* a Ga vacancy near the interface of Al2SiO5 on GaN(0001), 3.5 Å into the GaN from interface 1, the Ga face, (0001), of GaN against Al2SiO5, at a site bonded to 4 N: HSE06 (remark: one site in one model; the defect moves or rebonds away from this site; includes a wider rearrangement of the stack; not converged with the cell's size; this method missed its lab check) (+2/-2) charge transition level above the a-Al2SiO5 VBM 2.79 eV, E_CBM(a-Al2SiO5) − ε(+2/-2) 2.93 eV